Compound & Symmetry & System & Theory & Remark & Result \\
\hline
freestanding 1T-SnSe2 monolayer with one Bi adatom & - & - & rev-vdW-DF2 & such values missed their lab check & (2+/1+) defect level above the top of the valence band -0.37 eV; (2+/1+) defect level below the bottom of the conduction band 1.08 eV; ε(+2/+1) vs. vacuum -6.54 eV \\
cubic BAs & F-43m & interstitial Ru & DD-RSH-CAM & a lower state may be missing; less sure for a partly filled d or f shell; this method missed its lab check & (1+/0) defect level above the top of the valence band 0.35 eV; (1+/0) defect level below the bottom of the conduction band 1.44 eV \\
2H-WSe2 & P63/mmc & Ge on W's site & r²SCAN+rVV10 with HSE06 band edges & - & (1-/2-) defect level above the top of the valence band 0.92 eV; (1-/2-) defect level below the bottom of the conduction band 0.58 eV \\
substitutional defect Ti_S in an unsupported 2H-WS2 sheet one monolayer thick & - & - & HSE06 hybrid DFT & such values missed their lab check & (1+/0) defect level above the top of the valence band 0.46 eV; (1+/0) defect level below the bottom of the conduction band 1.91 eV; ε(+1/0) vs. vacuum -5.66 eV; (0/1-) defect level above the top of the valence band 2.22 eV; (0/1-) defect level below the bottom of the conduction band 0.14 eV; ε(0/-1) vs. vacuum -3.90 eV \\